Calculated properties

a free-standing (100) film of 6 cation layers cut from non-polar orthorhombic (Pbcn) ZrO2, indexed on a 5.0 × 5.6 × 5.2 Å cell, with 1 H2O taken up on each face per 29 Å² cell; r2SCAN on r2SCAN+rVV10 geometries (remark: not checked against measurements); energy of the uncleaved crystal above the bulk monoclinic phase (space group P21/c): 125.9 meV per cation
unsupported 2-cation-layer (100) slab cleaved from ferroelectric o-Hf0.5Zr0.5O2 (Pca21), [001] polar axis, layer-by-layer Hf/Zr ordering, in-plane lattice vectors relaxed, as-cut reference areas, adsorbate-free, faces assigned by as-cut polarity; r2SCAN+rVV10 (remark: not checked against measurements); energy of the uncleaved crystal above the bulk monoclinic phase (space group P21/c): 38.7 meV per cation
unsupported 8-cation-layer (011) slab cleaved from ferroelectric o-HfO2 (Pca21), polar axis [001], HCl-covered surfaces (3 HCl/37 Å² each); r2SCAN on r2SCAN+rVV10 geometries (remark: not checked against measurements); energy of the uncleaved crystal above the bulk monoclinic phase (space group P21/c): 61.7 meV per cation